Computed values

Ca₂MgO₃ [P3̄m1], Tl(Mg) by the study of a defect (r2SCAN, against HSE06's band edges) -> defect's formation energy in mid-gap, under the growth that favours it 0.76 eV, defect's formation energy in mid-gap on its cheapest site, under the growth that favours it 0.76 eV
BaSn₂S₃ [P2₁/m], Agᵢ by the study of a defect (r2SCAN+rVV10, against HSE06's band edges) -> defect's formation energy in mid-gap, under the growth that favours it 1.13 eV, interstitial's formation energy in mid-gap, from its element 1.13 eV
BaTa₆O₁₆ [Amm2], Lu(Ta) by the study of a defect (r2SCAN, against HSE06's band edges, with one trapped carrier's self-interaction removed) -> defect's formation energy in mid-gap, under the growth that favours it 1.38 eV
Bi₄SeS₅ [C2/m], Brᵢ by the study of a defect (r2SCAN+rVV10, against HSE06's band edges) -> defect's formation energy in mid-gap, under the growth that favours it 0.40 eV, interstitial's formation energy in mid-gap, from its element -0.68 eV
Cd₂SnSiP₄ [I4̄], Bi(Sn) by the study of a defect (r2SCAN, against HSE06's band edges) -> defect's formation energy in mid-gap, under the growth that favours it 1.51 eV, defect's formation energy in mid-gap on its cheapest site, under the growth that favours it 1.51 eV
OsPtSb6 [C2/m], interstitial H by the study of a defect (r2SCAN+rVV10, against HSE06's band edges) -> defect's formation energy in mid-gap, under the growth that favours it 0.87 eV
Sc2GeO5 [C2/c], Sr on Sc's site by the study of a defect (r2SCAN, against HSE06's band edges, with one trapped carrier's self-interaction removed) -> defect's formation energy in mid-gap, under the growth that favours it 1.59 eV
alacranite (As₈S₉), Sᵢ by the study of a defect (r2SCAN+rVV10, against HSE06's band edges) -> defect's formation energy in mid-gap, under the growth that favours it 0.74 eV, interstitial's formation energy in mid-gap, from its element 0.53 eV
galena (lead sulfide) [Fm3̄m], Naᵢ by the study of a defect (r2SCAN+rVV10, against HSE06's band edges) -> defect's formation energy in mid-gap, under the growth that favours it 1.03 eV, interstitial's formation energy in mid-gap, from its element -0.20 eV
pyrochlore calcium pyrotantalate, Pᵢ by the study of a defect (r2SCAN, against HSE06's band edges) -> defect's formation energy in mid-gap, under the growth that favours it 3.72 eV, interstitial's formation energy in mid-gap, from its element 3.34 eV
Cu₂In₂SeS₃ [C2], Si(Se) by the study of a defect (r2SCAN, against HSE06's band edges) -> defect's formation energy in mid-gap, under the growth that favours it 2.20 eV, defect's formation energy in mid-gap on its cheapest site, under the growth that favours it 2.20 eV
ZnHfN2 [P3m1], C on N's site by the study of a defect (r2SCAN+rVV10, against HSE06's band edges) -> defect's formation energy in mid-gap, under the growth that favours it 1.70 eV
Ga₄As₃P [P4̄3m], Fe(Ga) by the study of a defect (r2SCAN, against HSE06's band edges) -> defect's formation energy in mid-gap, under the growth that favours it 1.35 eV
BaCa₂O₃ [P3̄m1], Li(Ca) by the study of a defect (r2SCAN, against HSE06's band edges, with one trapped carrier's self-interaction removed) -> defect's formation energy in mid-gap, under the growth that favours it 0.64 eV, defect's formation energy in mid-gap on its cheapest site, under the growth that favours it 0.64 eV
rankinite (tricalcium disilicate), Niᵢ by the study of a defect (r2SCAN, against HSE06's band edges) -> defect's formation energy in mid-gap, under the growth that favours it 2.29 eV, mid-gap cost of interstitial Ni from its element 2.29 eV
hexagonal boron nitride, Si(N) by the study of a defect (r2SCAN+rVV10, against HSE06's band edges, with one trapped carrier's self-interaction removed) -> defect's formation energy in mid-gap, under the growth that favours it 6.43 eV
β-copper(I) thiocyanate [P6₃mc], Se(S) by the study of a defect (r2SCAN, against HSE06's band edges) -> defect's formation energy in mid-gap, under the growth that favours it 0.37 eV
AgMg2InTe4 [I-42m], Si on Te's site by the study of a defect (r2SCAN+rVV10, against HSE06's band edges) -> defect's formation energy in mid-gap, under the growth that favours it 3.12 eV
W2NCl9 [P21/c], interstitial Mg by the study of a defect (r2SCAN+rVV10, against HSE06's band edges, with one trapped carrier's self-interaction removed) -> defect's formation energy in mid-gap, under the growth that favours it -0.40 eV, interstitial's formation energy in mid-gap, from its element -5.20 eV
YScO3 [Ibca], interstitial Cu by the study of a defect (r2SCAN, against HSE06's band edges) -> defect's formation energy in mid-gap, under the growth that favours it 2.25 eV, interstitial's formation energy in mid-gap, from its element 2.25 eV
Sc3IrO6 [R-3], interstitial Mg by the study of a defect (r2SCAN, against HSE06's band edges) -> defect's formation energy in mid-gap, under the growth that favours it 4.55 eV, interstitial's formation energy in mid-gap, from its element 0.03 eV
Ag2CdSiS4 [I-42m], Cr on Ag's site by the study of a defect (r2SCAN, against HSE06's band edges) -> defect's formation energy in mid-gap, under the growth that favours it 1.70 eV
beta-GeS2 [P21/c], V on Ge's site by the study of a defect (r2SCAN+rVV10, against HSE06's band edges) -> defect's formation energy in mid-gap, under the growth that favours it 0.87 eV
6H-silicon carbide, Cd(Si) by the study of a defect (r2SCAN, against HSE06's band edges) -> defect's formation energy in mid-gap, under the growth that favours it 5.41 eV
half-Heusler ScPtSb, Hᵢ by the study of a defect (r2SCAN+rVV10, against HSE06's band edges) -> defect's formation energy in mid-gap, under the growth that favours it 1.66 eV
In2Te5(I) [Cc], interstitial Br by the study of a defect (r2SCAN+rVV10, against HSE06's band edges) -> defect's formation energy in mid-gap, under the growth that favours it 1.71 eV, interstitial's formation energy in mid-gap, from its element 0.63 eV
Ga₃AlO₆ [P1̄], Agᵢ by the study of a defect (r2SCAN, against HSE06's band edges) -> defect's formation energy in mid-gap, under the growth that favours it 4.21 eV, interstitial's formation energy in mid-gap, from its element 4.21 eV
CuGa₃As₂Te₂ [P4̄m2], Niᵢ by the study of a defect (r2SCAN+rVV10, against HSE06's band edges) -> defect's formation energy in mid-gap, under the growth that favours it 1.63 eV, interstitial's formation energy in mid-gap, from its element 1.32 eV
MgHgSeS [R3m], Cdᵢ by the study of a defect (r2SCAN+rVV10, against HSE06's band edges) -> defect's formation energy in mid-gap, under the growth that favours it 1.34 eV, interstitial's formation energy in mid-gap, from its element 0.39 eV
Te3SeO8 [P-1], Fe on Se's site by the study of a defect (r2SCAN+rVV10, against HSE06's band edges) -> defect's formation energy in mid-gap, under the growth that favours it 1.97 eV
Ag2SnTe2Se [Cmc21], interstitial Co by the study of a defect (r2SCAN+rVV10, against HSE06's band edges) -> defect's formation energy in mid-gap, under the growth that favours it 1.84 eV, interstitial's formation energy in mid-gap, from its element 1.26 eV
Cu4Mo5O17 [P-1], Sn on O's site by the study of a defect (r2SCAN, against HSE06's band edges) -> defect's formation energy in mid-gap, under the growth that favours it 4.65 eV